Computed values

BLYP gives Ti3Ir2Cu (P-3m1) (remark: doubtful: it includes the strain energy of another functional's geometry) an enthalpy of formation of -0.69 eV atom⁻¹.

HSE06+D3 predicts that tetradymite-type Bi2Te2Se (uniaxial ε_[11-20] = +4.5%, ε_⊥ = 0) has an average nearest-neighbor distance of 3.045 angstrom, a shortest center-to-vertex distance in the Se coordination polyhedron of 3.092 angstrom and a longest Se–X distance (X = first-shell neighbor) of 3.129 angstrom.

rVV10+U predicts that lithium uranate (I4/mmm) has an electron band mass of 2.18 m_0.

HSE06@PBE predicts that SrBi2O6 (P-31m) (external pressure of 7.5 GPa) has a calculated lowest direct bandgap of 3.084 eV.